First-principles data

ordered In0.5Ga0.25Al0.25As [R3m] | r2SCAN meta-GGA | lattice constant a: 4.164 Å | lattice constant c: 40.89 Å | density: 5.080 g/cm³ | mean distance to the nearest neighbour: 2.501 Å